Relaxed structures from a DFT study of Na on Zr's site in HfZrO4 (P21)

They can include metastable forms and reference structures, such as a clean host or a free molecule. Learned potentials proposed many of the starting structures, and made any amorphous part.

A periodic cell (Hf16NaO64Zr15, charge +1), relaxed in r2SCAN with forces of up to 0.24 eV/Å left:
96
Lattice="-0.0046 0 10.5321 10.0993 0 5.2652 -0.0023 10.1551 5.266" pbc="T T T"
Na 0.87 2.566 2.571
O 0.216 6.413 3.868
O 0.098 1.197 3.981
O 5.298 1.264 3.953
O 0.068 3.925 4.187
O 2.804 0.815 4.369
O 7.931 0.702 4.57
Hf 3.923 2.432 5.234
Hf 1.129 0.075 5.414
Hf 1.168 5.117 5.42
O 7.15 3.187 5.933
O 2.227 3.308 5.866
O 2.27 8.577 6.039
O 9.904 1.253 6.429
O 4.884 6.283 6.446
O 4.862 1.222 6.522
O 4.847 3.758 6.729
O 2.213 9.766 6.951
O 2.224 0.81 7.111
O 7.217 0.69 7.213
O 7.206 5.721 7.172
O 2.199 5.872 7.157
Zr 1.186 2.59 7.739
Zr 6.283 7.53 7.744
Zr 6.259 2.53 7.779
Zr 1.157 7.656 7.797
Zr 8.96 0.04 8.072
Zr 3.847 5.104 8.095
Zr 8.973 5.069 8.08
Zr 4.022 10.044 8.178
O 7.952 3.236 8.588
O 7.94 8.327 8.589
O 2.863 3.299 8.716
O 2.967 8.189 8.659
O 0.121 1.33 9.074
O 5.231 6.324 9.143
O 5.18 1.246 9.172
O 0.184 6.355 9.153
O 0.243 3.811 9.348
O 5.289 3.787 9.337
O 0.235 8.87 9.321
O 5.261 8.871 9.371
O 7.819 0.753 9.832
O 7.897 5.864 9.807
O 2.74 0.856 9.854
O 2.836 5.784 9.862
Hf 3.955 2.534 10.359
Hf 8.943 2.542 10.361
Hf 3.842 7.575 10.412
Hf 8.927 7.619 10.355
Hf 0.988 0.095 10.554
Hf 1.086 5.136 10.748
Hf 6.269 5.072 10.694
Hf 6.286 10.146 10.745
O 7.243 8.339 11.228
O 7.291 3.285 11.267
O 2.234 8.468 11.263
O 2.386 3.397 11.507
O 4.89 6.342 11.743
O 9.924 6.378 11.747
O 4.766 1.239 11.806
O 9.89 1.316 11.78
O 4.971 3.838 11.906
O 9.896 8.877 11.88
O 9.963 3.84 12.002
O 4.869 8.873 11.988
O 7.239 5.806 12.447
O 2.177 5.949 12.392
O 7.143 0.734 12.47
Zr 6.213 2.567 13.018
O 2.773 3.363 12.965
Zr 6.282 7.637 12.998
Zr 1.164 7.693 12.973
Zr 3.862 5.161 13.217
Zr 8.856 0.037 13.293
Zr 8.918 5.095 13.341
Zr 3.832 10.137 13.363
O 7.869 3.316 13.938
O 7.977 8.334 13.873
O 2.849 8.376 13.988
O 5.274 6.341 14.4
O 0.159 8.931 14.546
O 4.965 3.782 14.592
O 5.265 8.872 14.61
O 2.841 5.86 15.04
O 7.892 5.826 15.12
Hf 4.01 7.546 15.595
Hf 8.907 7.642 15.627
Hf 8.934 2.586 15.671
Hf 6.225 5.001 15.966
Hf 6.212 10.145 15.992
O 7.255 8.371 16.511
O 9.908 6.444 17.024
O 9.762 3.939 17.057
O 4.884 8.805 17.217
O 9.908 8.957 17.16

A periodic cell (Hf16NaO64Zr15, charge +1), relaxed in r2SCAN with forces of up to 0.27 eV/Å left:
96
Lattice="-0.0046 0 10.5321 10.0993 0 5.2652 -0.0023 10.1551 5.266" pbc="T T T"
Na 0.947 2.446 2.534
O 0.201 6.363 3.828
O 5.303 1.263 3.898
O 0.08 1.175 4.011
O 0.078 3.888 4.166
O 2.804 0.85 4.401
O 7.943 0.707 4.558
Hf 3.938 2.455 5.201
Hf 1.14 0.056 5.42
Hf 1.161 5.087 5.401
O 7.168 3.187 5.939
O 2.237 3.274 5.893
O 2.125 8.263 5.949
O 4.876 1.201 6.439
O 4.829 6.292 6.444
O 9.775 1.172 6.478
O 4.851 3.732 6.731
O 7.144 0.625 7.223
O 2.232 0.782 7.233
O 2.165 5.74 7.188
O 7.194 5.737 7.159
Zr 1.195 7.578 7.742
Zr 6.25 7.558 7.709
Zr 6.266 2.484 7.769
Zr 1.196 2.577 7.76
Zr 8.966 5.023 8.04
Zr 8.917 0.028 8.12
Zr 3.859 5.057 8.079
Zr 3.992 10.146 8.113
O 7.955 3.208 8.571
O 7.905 8.322 8.584
O 2.869 8.398 8.601
O 2.868 3.227 8.814
O 5.003 1.244 9.141
O 0.154 6.327 9.143
O 5.205 6.333 9.108
O 0.23 1.256 9.165
O 0.256 3.794 9.338
O 5.326 3.803 9.336
O 0.216 8.852 9.345
O 5.235 8.877 9.328
O 7.753 0.806 9.799
O 7.895 5.83 9.776
O 2.802 5.868 9.79
Hf 8.896 7.545 10.333
Hf 3.834 7.601 10.335
Hf 8.958 2.541 10.37
Hf 4.038 2.639 10.456
O 2.721 0.882 10.569
Hf 1.094 5.14 10.738
Hf 6.276 5.102 10.692
Hf 6.309 10.115 10.684
O 7.257 8.312 11.217
O 7.312 3.316 11.264
O 2.273 8.504 11.262
O 2.446 3.526 11.519
O 9.895 6.325 11.72
O 4.877 6.369 11.701
O 4.934 1.304 11.777
O 9.917 1.3 11.808
O 5.004 3.867 11.92
O 4.909 8.845 11.922
O 2.402 0.687 12.034
O 9.963 3.807 11.985
O 9.889 8.838 11.98
O 7.235 5.797 12.448
O 2.192 6 12.358
O 7.214 0.715 12.45
Zr 6.281 2.561 13.011
O 2.77 3.437 12.987
Zr 6.284 7.604 13.023
Zr 1.153 7.679 12.98
Zr 3.875 5.203 13.215
Zr 3.921 10.042 13.205
Zr 8.896 0.025 13.314
Zr 8.931 5.067 13.33
O 7.94 3.264 13.932
O 7.944 8.332 13.897
O 2.825 8.438 13.946
O 5.251 6.343 14.389
O 5.012 3.786 14.582
O 0.106 8.861 14.572
O 5.223 8.871 14.585
O 2.83 5.808 15.01
O 7.87 5.806 15.099
Hf 3.836 7.585 15.638
Hf 8.906 7.617 15.62
Hf 8.962 2.562 15.683
Hf 6.202 5.026 15.962
Hf 0.894 10.06 15.984
Hf 6.198 10.122 15.971
O 7.235 8.362 16.492
O 9.9 6.415 17.007
O 9.819 3.895 17.055
O 4.836 8.854 17.196
O 9.915 8.933 17.172

A periodic cell (Hf32NaO128Zr31, charge +1), relaxed in r2SCAN:
192
Lattice="10.1016 -10.1551 -0.0009 -10.1016 -10.1551 0.0009 -10.097 0 -10.5312" pbc="T T T"
Hf -19.197 -10.08 -10.525
Hf -13.938 -15.277 -10.354
Hf -3.868 -10.15 -10.365
Hf -8.931 -10.116 -10.372
Hf -13.943 -5.064 -10.376
Hf -8.913 -5.057 -10.357
Hf -9.006 -15.154 -10.339
Hf -13.942 -10.162 -10.339
O -2.898 -6.932 -9.86
O -12.934 -11.951 -9.838
O -2.866 -11.97 -9.848
O -7.89 -11.878 -9.841
O -12.914 -6.886 -9.825
O -7.881 -6.839 -9.828
O -7.819 -1.573 -9.75
O -7.686 -16.919 -9.559
O -0.19 -8.918 -9.385
O -5.2 -3.836 -9.354
O -10.407 -16.374 -9.29
O -10.295 -13.868 -9.331
O -5.231 -13.938 -9.348
O -15.398 -8.915 -9.267
O -5.261 -8.887 -9.346
O -10.297 -8.847 -9.333
O -10.262 -3.788 -9.319
O -5.111 -16.46 -9.179
O -10.286 -11.364 -9.151
O -0.204 -11.446 -9.184
O -15.287 -11.48 -9.134
O -5.23 -11.42 -9.115
O -5.238 -6.353 -9.112
O -10.267 -6.32 -9.111
O -17.989 -10.544 -8.846
O -7.943 -14.392 -8.679
O -12.972 -14.561 -8.615
O -2.869 -14.503 -8.627
O -2.901 -9.467 -8.614
O -13.009 -9.434 -8.6
O -7.943 -9.415 -8.621
O -7.909 -4.292 -8.63
O -7.295 -16.963 -8.109
Zr -13.9 -12.766 -8.056
Zr -3.847 -12.663 -8.063
Zr -8.932 -12.626 -8.078
Zr -13.977 -7.601 -8.068
Zr -8.913 -7.59 -8.058
Zr -3.875 -7.628 -8.054
Na -9.214 -17.759 -7.974
Zr -8.946 -2.506 -8.001
Zr -6.233 -15.135 -7.861
Zr -11.234 -15.263 -7.731
Zr -11.271 -10.119 -7.736
Zr -6.245 -10.145 -7.742
Zr -1.168 -10.125 -7.742
Zr -11.289 -5.058 -7.733
Zr -6.236 -5.063 -7.732
Zr -16.174 -10.272 -7.638
O -12.246 -11.957 -7.199
O -7.208 -11.972 -7.186
O -2.132 -11.991 -7.196
O -12.323 -6.865 -7.16
O -7.225 -6.882 -7.167
O -2.169 -6.928 -7.211
O -7.12 -1.976 -7.158
O -4.83 -13.98 -6.685
O -9.907 -13.92 -6.685
O -9.924 -8.855 -6.676
O -4.908 -8.886 -6.668
O -9.914 -3.807 -6.666
O -4.871 -3.821 -6.668
O 0.093 -8.973 -6.557
O -14.905 -8.901 -6.603
O -5.11 -16.54 -6.492
O 0.225 -11.455 -6.483
O -14.92 -11.441 -6.451
O -9.901 -11.384 -6.473
O -4.863 -11.432 -6.458
O -4.854 -6.351 -6.454
O -9.925 -6.335 -6.455
O 0.052 -6.253 -6.36
O 2.806 -9.366 -6.181
O -7.26 -14.507 -6.05
O -2.208 -14.496 -5.962
O -12.272 -9.414 -5.96
O -7.273 -9.395 -5.963
O -2.281 -9.411 -5.986
O -2.235 -4.276 -5.987
O -7.247 -4.386 -5.935
Hf -11.262 -12.689 -5.452
Hf -6.232 -12.718 -5.458
Hf -1.186 -12.695 -5.442
Hf -11.275 -7.604 -5.427
Hf -6.224 -7.605 -5.429
Hf -1.172 -7.633 -5.448
Hf -6.236 -2.588 -5.397
Hf -6.187 -17.884 -5.337
Hf -3.908 -15.26 -5.128
Hf -8.938 -15.218 -5.14
Hf -13.919 -10.165 -5.072
Hf -8.928 -10.14 -5.092
Hf -3.91 -10.149 -5.098
Hf 1.128 -10.11 -5.126
Hf -8.935 -5.081 -5.084
Hf -3.864 -5.08 -5.096
O 2.219 -6.876 -4.727
O -2.89 -17.052 -4.59
O -7.884 -11.952 -4.556
O -2.862 -11.956 -4.584
O 2.209 -11.926 -4.573
O -2.845 -6.864 -4.555
O -2.819 -1.776 -4.551
O -7.901 -6.87 -4.52
O -5.247 -13.984 -4.093
O -0.197 -13.945 -4.063
O -10.291 -8.868 -4.077
O -0.192 -3.797 -4.076
O -5.267 -8.884 -4.047
O -0.21 -8.867 -4.019
O 4.869 -8.908 -4.041
O -5.231 -3.825 -4.048
O -0.201 -16.492 -3.861
O -10.268 -11.421 -3.869
O -0.186 -11.395 -3.9
O 4.887 -11.43 -3.86
O -5.251 -6.356 -3.851
O -5.233 -16.523 -3.846
O -5.259 -11.437 -3.842
O -0.125 -6.337 -3.816
O 2.226 -9.375 -3.46
O -7.924 -14.513 -3.37
O -2.907 -14.543 -3.377
O -2.893 -19.571 -3.349
O 2.159 -14.504 -3.346
O -2.914 -9.456 -3.337
O -7.948 -9.45 -3.312
O -2.878 -4.373 -3.338
Zr -3.85 -17.74 -2.762
Zr -8.907 -12.693 -2.818
Zr -3.844 -12.684 -2.842
Zr 1.182 -12.663 -2.823
Zr -8.914 -7.582 -2.795
Zr -3.851 -7.598 -2.816
Zr 1.186 -7.599 -2.804
Zr -3.868 -2.547 -2.791
Zr -6.241 -15.216 -2.482
Zr -1.188 -15.2 -2.469
Zr -11.324 -10.16 -2.501
Zr 3.869 -10.152 -2.461
Zr -1.185 -10.123 -2.478
Zr -1.158 -5.066 -2.475
Zr -6.246 -10.15 -2.449
Zr -6.244 -5.062 -2.442
O -2.144 -11.989 -1.956
O -2.153 -17.02 -1.915
O 2.883 -11.964 -1.932
O -2.138 -6.917 -1.93
O 2.887 -6.872 -1.949
O -2.167 -1.838 -1.923
O -7.238 -11.948 -1.828
O -7.231 -6.873 -1.797
O -9.986 -8.855 -1.461
O -4.862 -13.942 -1.419
O 0.179 -13.939 -1.396
O -4.875 -8.89 -1.363
O 0.197 -8.861 -1.415
O 5.228 -8.873 -1.412
O -4.866 -3.807 -1.393
O 0.202 -3.792 -1.406
O -4.871 -16.482 -1.2
O 0.26 -16.495 -1.223
O -9.928 -11.427 -1.237
O -4.816 -11.416 -1.21
O 0.202 -11.393 -1.226
O 5.229 -11.416 -1.197
O -4.809 -6.343 -1.228
O 0.21 -6.327 -1.181
O -2.204 -14.471 -0.713
O 2.834 -14.464 -0.709
O -2.188 -9.423 -0.694
O 2.828 -9.375 -0.745
O 7.889 -9.428 -0.726
O -7.327 -9.313 -0.654
O -2.162 -4.351 -0.698
O 2.847 -4.263 -0.703
Hf -6.074 -12.724 -0.211
Hf -1.168 -12.654 -0.193
Hf 3.852 -12.678 -0.171
Hf -6.125 -7.623 -0.183
Hf -1.157 -7.593 -0.175
Hf 3.879 -7.606 -0.168
Hf -1.188 -2.546 -0.162
Hf -1.155 -17.728 -0.143

A periodic cell (Hf16NaO64Zr15, atomic moments summing to 0.9 μB), relaxed in r2SCAN with forces of up to 0.20 eV/Å left:
96
Lattice="-0.0046 0 10.5321 10.0993 0 5.2652 -0.0023 10.1551 5.266" pbc="T T T"
Na 0.902 2.521 2.556
O 5.271 1.273 3.928
O 0.213 6.411 3.856
O 0.103 1.207 4.001
O 0.077 3.923 4.181
O 2.829 0.81 4.466
O 2.854 5.81 4.501
O 7.906 0.728 4.557
Hf 3.933 2.448 5.229
Hf 1.131 0.07 5.418
Hf 1.173 5.111 5.422
O 7.164 3.205 5.927
O 2.224 3.287 5.873
O 2.186 8.337 5.91
O 9.869 1.229 6.43
O 4.867 6.301 6.449
O 4.863 1.233 6.518
O 4.854 3.768 6.725
O 7.207 0.681 7.205
O 2.201 0.773 7.154
O 7.203 5.735 7.173
O 2.176 5.807 7.185
O 2.034 10.143 7.244
Zr 1.184 2.578 7.75
Zr 6.262 7.563 7.738
Zr 1.185 7.686 7.741
Zr 6.272 2.529 7.766
Zr 8.963 0.048 8.072
Zr 3.85 5.101 8.096
Zr 8.975 5.068 8.069
Zr 3.939 10.082 8.127
O 7.965 3.229 8.581
O 2.972 8.183 8.614
O 7.937 8.335 8.592
O 2.876 3.267 8.72
O 0.159 1.321 9.114
O 5.239 6.333 9.139
O 5.204 1.258 9.166
O 0.193 6.365 9.15
O 0.254 3.817 9.341
O 5.299 3.796 9.333
O 0.223 8.877 9.313
O 5.238 8.883 9.356
O 7.828 0.752 9.829
O 7.906 5.851 9.805
O 2.794 0.804 9.889
O 2.855 5.775 9.867
Hf 3.975 2.535 10.359
Hf 8.955 2.546 10.366
Hf 3.851 7.592 10.392
Hf 8.929 7.62 10.351
Hf 1.07 0.026 10.656
Hf 1.093 5.149 10.741
Hf 6.274 5.081 10.695
Hf 6.267 10.14 10.723
O 7.228 8.331 11.212
O 2.212 8.44 11.221
O 7.293 3.286 11.255
O 2.405 3.388 11.511
O 4.886 6.352 11.733
O 9.918 6.367 11.736
O 4.793 1.248 11.794
O 9.89 1.317 11.799
O 4.985 3.842 11.907
O 9.858 8.861 11.888
O 9.96 3.832 11.996
O 4.864 8.883 11.971
O 7.241 5.81 12.448
O 2.166 5.935 12.396
O 7.167 0.729 12.464
Zr 6.233 2.558 13.022
O 2.79 3.356 12.967
Zr 6.267 7.643 13.002
Zr 1.163 7.696 12.973
Zr 3.868 5.165 13.215
Zr 8.887 0.047 13.328
Zr 8.935 5.108 13.335
Zr 3.842 10.142 13.367
O 7.895 3.309 13.924
O 2.882 8.347 13.906
O 7.958 8.339 13.874
O 5.271 6.341 14.389
O 4.991 3.791 14.589
O 0.172 8.931 14.562
O 5.248 8.88 14.613
O 7.897 5.826 15.114
Hf 3.941 7.565 15.609
Hf 8.912 7.648 15.615
Hf 8.955 2.575 15.67
Hf 6.22 5.027 15.964
Hf 6.22 10.142 15.989
O 7.243 8.36 16.504
O 9.902 6.443 17.016
O 9.785 3.932 17.054
O 4.862 8.829 17.208
O 9.901 8.956 17.164

A periodic cell (Hf16NaO64Zr15, charge +1), relaxed in HSE06:
96
Lattice="-0.0046 0 10.5321 10.0993 0 5.2652 -0.0023 10.1551 5.266" pbc="T T T"
Na 0.885 2.553 2.579
O 5.295 1.262 3.94
O 0.212 6.406 3.854
O 0.086 1.181 3.973
O 0.052 3.925 4.185
O 2.807 0.821 4.358
O 7.936 0.7 4.558
Hf 3.922 2.429 5.238
Hf 1.137 0.068 5.418
Hf 1.168 5.112 5.423
O 7.141 3.183 5.944
O 2.219 3.304 5.872
O 2.279 8.595 6.082
O 9.907 1.242 6.428
O 4.871 1.223 6.527
O 4.894 6.286 6.451
O 4.851 3.762 6.739
O 2.236 9.763 6.931
O 2.238 0.821 7.115
O 7.234 0.707 7.21
O 7.225 5.742 7.167
O 2.222 5.896 7.151
Zr 1.187 2.582 7.739
Zr 6.283 7.527 7.743
Zr 6.254 2.526 7.778
Zr 1.15 7.646 7.801
Zr 8.957 0.027 8.069
Zr 3.849 5.101 8.092
Zr 8.968 5.063 8.08
Zr 4.022 10.038 8.184
O 7.928 3.253 8.59
O 7.919 8.342 8.593
O 2.849 3.315 8.701
O 2.941 8.211 8.671
O 0.122 1.322 9.062
O 0.183 6.346 9.14
O 5.227 6.325 9.129
O 5.178 1.245 9.159
O 0.23 3.803 9.343
O 5.276 3.789 9.33
O 0.227 8.86 9.315
O 5.246 8.873 9.371
O 7.821 0.747 9.819
O 2.744 0.864 9.841
O 2.843 5.78 9.849
O 7.902 5.861 9.796
Hf 3.95 2.532 10.351
Hf 8.933 2.532 10.362
Hf 3.836 7.571 10.414
Hf 8.923 7.612 10.357
Hf 0.99 0.085 10.546
Hf 1.09 5.13 10.748
Hf 6.273 5.067 10.694
Hf 6.289 10.145 10.745
O 7.236 8.337 11.24
O 7.283 3.281 11.275
O 2.228 8.468 11.277
O 2.397 3.409 11.532
O 4.773 1.24 11.814
O 9.901 1.313 11.784
O 4.902 6.34 11.751
O 9.934 6.375 11.754
O 4.977 3.838 11.921
O 9.902 8.869 11.896
O 9.97 3.837 12.016
O 4.872 8.872 12.005
O 7.26 5.823 12.446
O 2.204 5.973 12.384
O 7.164 0.75 12.466
O 2.767 3.393 12.941
Zr 6.213 2.562 13.018
Zr 6.281 7.633 13
Zr 1.166 7.688 12.974
Zr 3.874 5.166 13.213
Zr 8.858 0.029 13.293
Zr 8.917 5.085 13.341
Zr 3.829 10.133 13.361
O 7.851 3.328 13.935
O 7.955 8.348 13.877
O 2.828 8.399 13.993
O 5.271 6.346 14.391
O 0.146 8.922 14.541
O 4.961 3.784 14.587
O 5.247 8.873 14.61
O 2.846 5.851 15.022
O 7.901 5.82 15.109
Hf 3.998 7.544 15.598
Hf 8.903 7.634 15.628
Hf 8.926 2.579 15.671
Hf 6.227 5 15.964
Hf 6.214 10.142 15.995
O 7.248 8.364 16.519
O 9.924 6.44 17.029
O 9.759 3.938 17.067
O 4.893 8.805 17.237
O 9.908 8.951 17.172

A periodic cell (Hf16NaO64Zr15, charge +1), relaxed in DD-RSH-CAM with forces of up to 0.18 eV/Å left:
96
Lattice="-0.0046 0 10.5321 10.0993 0 5.2652 -0.0023 10.1551 5.266" pbc="T T T"
Na 0.881 2.542 2.576
O 0.193 6.397 3.834
O 5.285 1.257 3.927
O 0.07 1.165 3.968
O 0.038 3.917 4.198
O 2.804 0.831 4.361
O 7.922 0.722 4.545
Hf 3.92 2.419 5.248
Hf 1.142 0.059 5.418
Hf 1.173 5.101 5.42
O 2.236 3.322 5.884
O 7.157 3.199 5.964
O 2.285 8.592 6.094
O 9.914 1.232 6.417
O 4.909 6.277 6.432
O 4.889 1.215 6.518
O 4.866 3.755 6.756
O 2.263 9.78 6.909
O 2.261 0.846 7.102
O 2.242 5.921 7.133
O 7.254 0.726 7.197
O 7.245 5.761 7.152
Zr 1.191 2.57 7.748
Zr 6.289 7.513 7.747
Zr 6.258 2.516 7.783
Zr 1.15 7.634 7.806
Zr 8.952 0.013 8.066
Zr 8.963 5.048 8.079
Zr 3.845 5.092 8.083
Zr 4.018 10.023 8.191
O 7.91 3.275 8.608
O 7.895 8.366 8.611
O 2.837 3.332 8.705
O 2.916 8.242 8.689
O 5.161 1.24 9.142
O 0.119 1.306 9.055
O 0.167 6.333 9.119
O 5.208 6.321 9.106
O 5.265 3.781 9.345
O 0.216 8.846 9.329
O 0.212 3.792 9.354
O 5.222 8.87 9.396
O 7.8 0.771 9.805
O 2.73 0.878 9.827
O 2.823 5.801 9.823
O 7.879 5.88 9.781
Hf 3.946 2.518 10.35
Hf 8.926 2.518 10.365
Hf 3.82 7.56 10.417
Hf 8.918 7.6 10.363
Hf 0.998 0.073 10.543
Hf 1.095 5.121 10.74
Hf 6.277 5.055 10.693
Hf 6.294 10.138 10.742
O 7.304 3.304 11.294
O 7.256 8.356 11.26
O 2.244 8.489 11.296
O 2.405 3.432 11.508
O 4.91 6.329 11.738
O 9.945 6.367 11.737
O 4.79 1.232 11.802
O 9.916 1.31 11.776
O 4.991 3.831 11.941
O 9.919 8.861 11.918
O 9.992 3.836 12.035
O 4.89 8.864 12.031
O 7.274 5.842 12.435
O 2.231 5.996 12.36
O 7.185 0.769 12.453
O 2.743 3.414 12.917
Zr 6.218 2.549 13.023
Zr 6.286 7.625 13.006
Zr 1.171 7.676 12.978
Zr 3.878 5.161 13.203
Zr 8.855 0.017 13.294
Zr 8.91 5.069 13.334
Zr 3.828 10.121 13.351
O 7.832 3.345 13.949
O 7.936 8.369 13.894
O 2.811 8.417 14.001
O 5.252 6.347 14.371
O 4.951 3.782 14.603
O 0.131 8.909 14.557
O 5.232 8.868 14.631
O 2.834 5.86 15.005
O 7.885 5.835 15.093
Hf 3.988 7.532 15.601
Hf 8.898 7.621 15.631
Hf 8.922 2.57 15.678
Hf 6.231 4.989 15.958
Hf 6.217 10.132 15.996
O 7.268 8.382 16.535
O 9.945 6.436 17.009
O 9.768 3.935 17.078
O 9.924 8.948 17.194
O 4.911 8.795 17.261
